c-silicon, C-vacancy complex, charge -1, spin 1/2, about Cs symmetry, nucleus: Si with 3 Si at 2.33 to 2.34 Å, with the most spin / DD-PBE0 on HSE06 geometries / local spin population from Voronoi analysis: 0.492 electrons
beta-silicon nitride, defect pair of a P substitutional on Si and H at an interstitial site, charge -1, spin 1/2, about C1 symmetry, nucleus: P with 2 N at 1.74 to 1.76 Å, part of the defect and with the most spin / r²SCAN on HSE06 geometries (remark: this charge is never the stable one) / local spin population from Voronoi analysis: 0.586 electrons
tetragonal hafnium silicate in I41/amd, Al substitutional on Si, charge +1, spin 1, about C2 symmetry, nucleus: Si with 4 O at 1.62 to 1.63 Å, 3.27 Å from the atom with the most spin, mean of 2 alike / DD-PBE0 on HSE06 geometries (remark: a lower, rearranged state exists) / local spin population from Voronoi analysis: -0.002 electrons
cubic gallium phosphide, Ga monovacancy, charge -2, spin 1/2, about C3v symmetry, nucleus: Ga with 4 P at 2.33 to 2.40 Å, 5.8 Å from the atom with the most spin, mean of 3 alike / PBEsol on HSE06 geometries / local spin population from Voronoi analysis: 0.012 electrons
monoclinic HfO2 in P21/c, vacancy of Hf, charge -3, spin 1/2, about C1 symmetry, nucleus: Hf with 7 O at 2.06 to 2.22 Å, 3.17 Å from the atom with the most spin / HSE06 hybrid DFT (remark: this charge is never the stable one) / local spin population from Voronoi analysis: -0.003 electrons / d-orbital spin population in the atom's PAW sphere: -0.002 electrons
α-quartz silica in P3221, defect pair of a Sn substitutional on Si and the O self-interstitial, charge +2, spin 1, about C1 symmetry, nucleus: Sn with 5 O at 1.88 to 2.39 Å, part of the defect, 3.42 Å from the atom with the most spin / HSE06 hybrid DFT / local spin population from Voronoi analysis: 0.000 electrons
4H-silicon carbide in P63mc, F substitutional on C, 4H polytype, charge +2, spin 1/2, on the quasi-cubic site of C, about Cs symmetry, nucleus: C with 4 Si at 1.87 to 1.89 Å, 4.55 Å from the atom with the most spin, mean of 2 alike / r²SCAN on HSE06 geometries (remark: this charge is never the stable one) / local spin population from Voronoi analysis: 0.009 electrons
orthorhombic disilicon dinitride oxide in Cmc21, Cu substitutional on Si, charge -2, spin 1/2, about C1 symmetry, nucleus: Si with 1 O at 1.64 Å and 3 N at 1.65 to 1.74 Å, 2.93 Å from the atom with the most spin / HSE06 hybrid DFT / local spin population from Voronoi analysis: 0.003 electrons / d-orbital spin population in the atom's PAW sphere: 0.002 electrons
monoclinic zirconia in P21/c, O monovacancy, charge -1, spin 1/2, on the O site with 4 Zr at a mean 2.21 Å, about C1 symmetry, nucleus: Zr with 7 O at 2.05 to 2.29 Å, 5.81 Å from the atom with the most spin / r²SCAN on HSE06 geometries / local spin population from Voronoi analysis: 0.016 electrons
InGaZnO4 in P2/m, interstitial N, Ga and Zn ordered in rows, charge +2, spin 1/2, about Cs symmetry, nucleus: In with 6 O at 2.11 to 2.23 Å, 4.46 Å from the atom with the most spin, mean of 2 alike / HSE06 hybrid DFT / local spin population from Voronoi analysis: 0.000 electrons